Calculated properties

r²SCAN gives BAs (F-43m) (in compression along [110], other stresses relaxed) (remark: not checked against measurements) an ideal compressive strength (first peak of the true stress) of 81.0 GPa, an engineering compressive strain at the peak stress of 18 % and a ratio of the ideal strength to the Young's modulus of 0.255.